Q: What does GGA-PBE give for the intermetallic FeCoPd2 (110) surface [#47] (8.7 Å thin film)?
A: The work function is 4.83 eV.

Task: estimate the TPSS result for the Cd3SSe2 (001) surface [#71] (11.8 Å thin film).
Answer: work function 4.99 eV

Task: estimate the r²SCAN+D3(BJ) result for a 2D form of niobium tungsten sulfide (NbW2S6) [#8] (2 ML).
Answer: work function 5.97 eV

Q: What does GGA-PBE give for the intermetallic Y5Ru2 (001) surface [#15] (7.1 Å thin film)?
A: The work function is 2.57 eV.

Q: What does PBE+D3(BJ) give for a sheet of Pt3Te2 [I4/mmm] (1 layer)?
A: The work function is 3.72 eV.

Q: What does RPBE give for the corundum-type V2O3 (0001) surface (9.6 Å thin film)?
A: The work function is 3.13 eV.
As measured, V2O3 (R-3c) has a work function of 4.9 eV (average for clean surface).

Task: estimate the GGA-PBEsol result for the intermetallic PtCu2Al2 (001) surface [#12] (8.9 Å thin film).
Answer: work function 3.87 eV

Task: estimate the LDA result for a 2D form of iron bismuth selenide (FeBi2Se4) [#166] (2 ML).
Answer: work function 5.14 eV